Calculated properties

With r2SCAN+rVV10 with HSE06 band edges, we obtain for Mn on In's site in zinc-blende InAs (F-43m) (in the growth that favours it most, with chemical potentials relative to the elements of -1.04 eV for Mn and -0.72 eV for In) (remark: not checked against measurements) a formation energy with Fermi level at valence band top (charge 0) of 1.07 eV, a formation energy with Fermi level at valence band top (charge -1) of 1.23 eV and a formation energy with Fermi level in mid gap of 1.02 eV.

With HISS, we obtain for a single water molecule incorporated molecularly or as two hydroxyl groups in melt-quenched amorphous InGaZnO4 (270 K/ps) (at a site beside a void where it rests at charge 0 as two hydroxyls, with O bonded to Ga at 2.04 Å, In at 2.15 Å, In at 2.27 Å, and O bonded to Zn at 2.00 Å, In at 2.22 Å, In at 2.35 Å, Fermi level at the conduction band minimum, against water vapour) (remark: a learned potential made the glass; not checked against measurements, and a related check on crystals missed; without dispersion; one site in one model) a formation energy (charge 0) of -1.47 eV.

Calculations on a surface Ru atom (bonded to 6 Al and 4 Ru, and to N of the adsorbate; 0.1 Å above the adsorbate-free surface's top heavy atom; one of 2 alike) beside intact adsorbed N2H4 on bare (110) face of RuAl (coverage 1.00 per nm²) with PBEsol ΔSCF on r2SCAN+rVV10 geometries (remark: its lab check passed, but had no case like this; its calibration, in a metal, may not carry over) yield a core-level Ru 3d5/2 binding energy (from the Fermi level, calibrated to one measured line) of 278.89 eV.

With r2SCAN+rVV10//rev-vdW-DF2, we obtain for splitting of CH3C(CH2)NC(CH3)N* into co-products CH3C(CH2)N* and CH3CN* on the (111) face of copper (remark: not checked against measurements) a reaction energy (each species adsorbed separately) of 0.59 eV.

With r2SCAN, we obtain for an H atom (neighbours In at 1.76 Å (which has 5 O), Ga at 2.06 Å (4 O); nearest O at 2.41 and 2.58 Å) at an O vacancy holding two H (charge +2; as one H on metal and a hydroxyl; the missing O was bonded to 2 In, 1 Ga and 1 Zn; nearest metals Zn at 2.0 Å, Ga at 2.1 Å, In at 2.5 Å, In at 2.9 Å and Ga at 3.2 Å) in amorphous In-Ga-Zn-O (In:Ga:Zn = 1:2:1) (remark: such values missed their lab check, which had only other elements; a learned potential made the glass) a quadrupole coupling C_Q of ²H of 0.048 MHz and a field-gradient asymmetry η of 0.39.

Calculations on an In atom (with a share of the trapped electrons; neighbours O at 2.08, 2.15, 2.25 and 2.36 Å; nearest metal In at 2.91 Å; 1.89 Å from the defect) at an O vacancy (charge 0; the missing O was bonded to 2 In, 1 Ga and 1 Zn; nearest metals In at 1.8 Å, In at 1.9 Å, Ga at 2.2 Å, Zn at 2.5 Å and Ga at 3.6 Å) in amorphous In-Ga-Zn-O (In:Ga:Zn = 1:3:2) with r2SCAN (remark: a learned potential made the glass) yield a gain of s electrons in the atom's sphere (relative to the same atom without the defect) of 0.07.

With PBEsol ΔSCF on r2SCAN geometries, we obtain for an added O atom (bonded to 6 Ti at 2.12 to 2.25 Å; 1.1 Å into the electrode from the electrode's outer plane that the polarization points towards) at O on N's site (1.1 Å into the electrode from the electrode's outer plane that the polarization points towards) in a stack of TiN(111)/o-Hf0.5Zr0.5O2/TiN(111) capacitor with 5.6 excess O atoms/nm² (remark: atoms' shifts narrowly missed their lab check; one small model of the interface; the oxide has a head-to-head domain wall; the shift's zero is unsure by a few tenths of an eV; includes this model's interface dipole) a core-level O 1s binding-energy shift (relative to the mean line 3 to 5.5 Å from the metal in the orthorhombic Hf0.5Zr0.5O2 without the defect) of 0.32 eV, an initial-state part of the O 1s shift (relative to the mean line 3 to 5.5 Å from the metal in the orthorhombic Hf0.5Zr0.5O2 without the defect) of 0.95 eV and a final-state (screening) part of the O 1s shift (relative to the mean line 3 to 5.5 Å from the metal in the orthorhombic Hf0.5Zr0.5O2 without the defect) of -0.63 eV.

Calculations on the reaction MoO2NBr* → MoO2N* + Br* on Mo/N-terminated β-Mo2N(001) with rev-vdW-DF2 (remark: this method puts whole depositions too far uphill) yield a reaction energy (each species adsorbed separately) of -0.38 eV.

With RPBE//rev-vdW-DF2, we obtain for adsorbed Ti(NH) on N/Ti-terminated TiN(100) (remark: the same calculation in rev-vdW-DF2 missed its lab check) a formation energy (against Ti(s), NH3(g) and H2(g)) of 1.25 eV.

With r2SCAN, we obtain for an In atom (bonded to 6 O; 2.68 Å from the defect) at interstitial H (charge +1; as a hydroxyl; nearest metals Zn at 2.3 Å, Zn at 2.5 Å, Zn at 2.5 Å, In at 2.6 Å and In at 2.7 Å) in amorphous In-Ga-Zn oxide (In:Ga:Zn = 3:1:2) (remark: not checked against measurements; a learned potential made the glass; without the cell's charged background, about 0.2 eV higher per unit of positive charge; with the core hole its sign may differ) an initial-state In 1s binding-energy shift (relative to its element's mean in the defect-free film) of -0.19 eV and an initial-state In 1s binding-energy shift (relative to the same atom without the defect) of 0.07 eV.

With RPBE//rev-vdW-DF2, we obtain for the reaction Ti(CH3)Cl3(g) + 2 SiCl4(g) + 6 H2(g) → TiSi2(s) + CH4(g) + 11 HCl(g) (remark: this method missed its lab check, putting depositions too far uphill) an electronic reaction energy of 6.75 eV, a reaction free energy with each gas at 1 bar (200 °C) of 4.73 eV, a reaction free energy with each gas at 1 bar (300 °C) of 4.28 eV and a reaction free energy with each gas at 1 bar (400 °C) of 3.84 eV.

Calculations on the reaction of [Co(H2O)6]²⁺ with C2H4NO2⁻ in water to give [Co(C2H4NO2)(H2O)4]⁺ and 2 H2O (ligand, in any protonation state: acetohydroxamate) with LC-ωPBE-D3(BJ)/SMD//B3LYP-D4 with no outer waters (remark: the same calculation in ωB97M-V/SMD missed its lab check; the method's mean absolute error on like measurements is 8.8 log units) yield a log10 of the binding constant at 25 °C of 16.8.

Calculations on Mo interstitial in amorphous SiOCN with an H content of 11% (charge +2, mean over cells' lowest sites) with r2SCAN (remark: this method missed its lab check; the glass is a bond-switching model) yield a distance from Mo to its nearest atom of 2.02 Å.

Calculations on YAl2Ge2 (No. 164) (r2SCAN structure) with HSE06 + Boltzmann transport with a constant mean free path (remark: not checked against measurements) yield a transverse orbital magnetoresistance Δρ/ρ (averaged over three axes, with field times mean free path at 100 T nm) of 0.82 %, a transverse orbital magnetoresistance Δρ/ρ (averaged over three axes, with field times mean free path at 1000 T nm) of 26 %, a longitudinal orbital magnetoresistance Δρ/ρ (averaged over three axes, with field times mean free path at 100 T nm) of 0.57 % and a longitudinal orbital magnetoresistance Δρ/ρ (averaged over three axes, with field times mean free path at 1000 T nm) of 24 %.

Calculations on the reaction O-H* + Hf(NMe2)4 → O-Hf(NMe2)3* + HNMe2 (Hf(NMe2)4 = tetrakis(dimethylamido)hafnium) at a full inhibitor layer of (diethylamino)trimethylsilane (bound by SiMe3(NEt2) + H* → SiC3H9* + C4H11N; 2.5 per nm²), less one molecule per cell, on a-HfO2 (6.7 OH/nm²) (1.19 nm² cell) with rev-vdW-DF2//r2SCAN+rVV10 (remark: not checked against measurements; includes a rearrangement of the surface; one patch of a glass that a learned potential made) yield a reaction energy (from the separated reactants to the separated products) of -1.15 eV.

With RPBE on r2SCAN+rVV10 geometries, we obtain for Ru adatom on a free-standing h-BN monolayer with a 21.8° 5-7 grain boundary with N-N bonds (remark: not checked against measurements; the highest hop lies on one face, not in the crossing) a barrier to pass through the sheet from where it lands (from above) of 0.94 eV and a barrier to pass through the sheet from where it lands (from below) of 2.28 eV.

Calculations on the reaction [C5H6O2]H* + HfCp(NMe2)3 → [C5H6O2]Hf(C5H5)(NMe2)2* + HNMe2 (HfCp(NMe2)3 = (cyclopentadienyl)tris(dimethylamido)hafnium) at a full inhibitor layer of acetylacetone (enol) (bound by Hacac → C5H7O2* + ½ H2; 2.5 per nm²) on clean Ru(0001) (1.57 nm² cell, gas at 10 Pa) with transition-state theory on r2SCAN+rVV10 (remark: not checked against measurements; with estimated vibrations) yield a Arrhenius activation energy of the reaction from the adsorbed state (250 °C) of 0.53 eV, a log10 of the prefactor of the reaction from the adsorbed state in s⁻¹ (250 °C) of 8.4, a log10 of the rate constant of the reaction from the adsorbed state in s⁻¹ (250 °C) of 3.2, a log10 of the reverse rate constant in s⁻¹ (250 °C) of 7.9 and a log10 of the reaction probability per collision (250 °C) of -7.1.

Calculations on F on S's site in free-standing monolayer GaS with HSE06 (remark: such sites, shapes and spins missed their lab check) yield a net spin moment (charge -1) of 0.0 μB, a distance from the F atom to its nearest neighbour, Ga (charge -1) of 1.85 Å and a Bader charge of the F atom (charge -1) of -0.81 e.

Calculations on the gas-phase reaction AsMe2(iBu) → AsMe2 + iBu with CCSD(T)//PBE0-D3(BJ) yield a bond dissociation enthalpy at 298 K of 266.7 kJ/mol.

With RPBE//r2SCAN+rVV10, we obtain for the etch step (*O)3Si(OH) + HF(g) → (*O)3SiF + H2O(g) (HF replacing OH) on a-SiO2 with 2.1 OSiMe3/nm² and 2.1 OH/nm² (at the Si that starts bonded to O at 1.60, O at 1.61, O at 1.62 and O at 1.65 Å, whose 1.62 Å bond breaks, 1.45 nm² cell) (remark: not checked against measurements; one patch of a glass that a learned potential made; one site of one small amorphous model) an adsorption energy before reaction (negative if bound) of -0.16 eV, a reaction energy (from the separated reactants to the separated products) of -0.23 eV, a reaction energy (from the separated reactants to the adsorbed products, before desorption) of -0.40 eV and a desorption energy of the gaseous product of 0.17 eV.

Calculations on the reaction Ba* + 2 F* + Al(CH3)3(g) → Ba vacancy + BaF(CH3)(g) + AlF(CH3)2(g) at a top Ba atom (originally bonded to 7 F) on BaF2(111) (1.48 nm² cell) with r2SCAN+rVV10 (remark: this method missed its lab check on which materials etch) yield an overall reaction energy per atom removed of 6.73 eV.

Calculations on an isolated neutral Sc–Sb atom pair (lowest electronic state found) with scalar-relativistic r2SCAN yield an energy of the next electron configuration found above the lowest (0.3 Å apart) of 0.66 eV, an energy of the next electron configuration found above the lowest (0.35 Å apart) of 0.38 eV, an energy of the next electron configuration found above the lowest (0.4 Å apart) of 0.43 eV, an energy of the next electron configuration found above the lowest (0.45 Å apart) of 0.72 eV, an energy of the next electron configuration found above the lowest (0.5 Å apart) of 0.43 eV and an energy of the next electron configuration found above the lowest (0.9 Å apart) of 0.02 eV.

With r2SCAN, we obtain for the R3m phase of InGaZnO4 with titanium impurities occupying 4% of the gallium lattice sites (4.9×10²⁰ per cm³) (crystal with Ga and Zn in separate layers, periodic array of neutral dopants, at the undoped r2SCAN lattice, site symmetry 3m) (remark: not checked against measurements) a mean nearest-neighbor distance of Ti of 1.906 Å, a shortest nearest-neighbor distance of Ti of 1.868 Å, a longest nearest-neighbor distance of Ti of 1.975 Å, a displacement of Ti from the lattice site of 0.01 Å and a mean nearest-neighbor distance of the replaced atom in the undoped host of 1.932 Å.

With DLPNO-CCSD(T)/CBS//B3LYP-D4 plus ωB97M-V/SMD solvation, we obtain for the aqueous cleavage of the P-F bond of [PH(O)2-F]⁻ by acid hydrolysis with H3O⁺ (3 further explicit waters, etchant at 1 mol/L, associative path) (remark: this method missed its lab check; probably too high, as the hydronium must stay beside the bond) a Gibbs energy of the reactant complex relative to the separated reactants (25 °C) of 5.5 kJ/mol, a Gibbs energy of the first transition state relative to the separated reactants (P-O forms and H transfer, 25 °C) of 94.6 kJ/mol, a Gibbs energy of the first intermediate relative to the separated reactants (adduct, 25 °C) of 94.0 kJ/mol, a Gibbs energy of the second intermediate relative to the separated reactants (adduct, 25 °C) of 51.9 kJ/mol, a Gibbs energy of the third transition state relative to the separated reactants (P-F breaks and 2 H transfers, 25 °C) of 73.8 kJ/mol and a Gibbs energy of the product complex relative to the separated reactants (25 °C) of 3.1 kJ/mol.

With PBE0-D3(BJ)/SMD//B3LYP-D4, we obtain for the aqueous reaction Si(OH)3(CH3) + H3PO4 → Si(OH)2(CH3)(OP(O)(OH)2) + H2O (undissociated molecules at 1 mol/L in pure water, no explicit solvent) (remark: checked against only a few measurements) a Gibbs energy of reaction at 25 °C of -0.5 kJ/mol.

Calculations on As on Si's site next to Pt on Si's site in diamond cubic Si (Fd-3m) (charge -1, spin 1, about C3v symmetry, nucleus: Si with 4 Si at 2.35 to 2.36 Å, 5.99 Å from the atom with the most spin, mean of 3 alike) with DD-PBE0 on HSE06 geometries (remark: the ground state is unsure; sensitive to the k-mesh; rough, as it's sensitive to the k-mesh; the isotropic part lacks core polarization) yield an isotropic ²⁹Si hyperfine coupling a of -5.25 MHz and an axial ²⁹Si hyperfine coupling b (A∥ = a + 2b) of -0.91 MHz.

Calculations on interstitial O in amorphous In-Ga-O with an In/Ga atomic ratio of 3/1 (at a site where it rests at charge 0 as a peroxide ion, with O bonded to In at 2.09 Å, In at 2.23 Å, and O bonded to In at 2.20 Å, In at 2.22 Å) with r2SCAN (remark: a learned potential made the glass; not checked against measurements, and a related check on crystals missed; a single hole may be bound too weakly; one site in one model) yield an effective correlation energy U of -0.35 eV.

With LAK on r2SCAN geometries, we obtain for an O atom (of a hydroxyl; neighbours In at 2.11 Å (which has 4 O), In at 2.18 Å (6 O); H at 0.992 Å; 0.99 Å from the defect) at an O vacancy holding two H (charge +2; as one H on metal and a hydroxyl; the missing O was bonded to 2 In and 2 Zn; nearest metals Zn at 1.9 Å, In at 2.0 Å, In at 2.3 Å, Zn at 3.0 Å and Zn at 3.5 Å) in amorphous In-Zn-O with In:Zn = 1:2 (remark: such values missed their lab check; a learned potential made the glass; the sign means little, as η is near 1) a quadrupole coupling C_Q of ¹⁷O of 5.52 MHz and a field-gradient asymmetry η of 0.97.

With LDA, we obtain for zirconium-doped tetragonal HfO2 (P42/nmc) at 25% cation substitution, dopants stacked in consecutive adjacent cation planes normal to the polar structure's b axis (stress-free, Hf24Zr8O64 cell) a shortest edge of the pseudocubic cell of 5.010 Å, a middle edge of the pseudocubic cell of 5.011 Å and a longest edge of the pseudocubic cell of 5.104 Å.

With PBE0-D3(BJ) on r2SCAN+rVV10 geometries, we obtain for the reaction Ge-S + HF → Ge-F + H-S of one molecule with one Ge-S bond in amorphous GeS2 (mean over 3 typical bonds) (remark: the same calculation in r2SCAN+rVV10 missed its lab check on reaction energies; a learned potential made the glass) a reaction energy (from the free gas and the empty glass, negative if favourable) of 0.11 eV.

Calculations on gaseous Cu(hfac)(SMe2) (hfac: hexafluoroacetylacetonato) with PBE0-D3(BJ) yield a dipole moment of 6.68 D, a HOMO energy of -6.56 eV, a theoretical HOMO-LUMO gap of 4.51 eV, a zero-point energy of 379.5 kJ/mol, a standard entropy at 298 K of 607 J/(mol K) and a harmonic wavenumber of the strongest infrared band of 1189 cm-1.

With r2SCAN, we obtain for a zirconium-on-gallium substitution in GaN a Bader charge of the Zr atom (defect charge +1) of 2.32 e.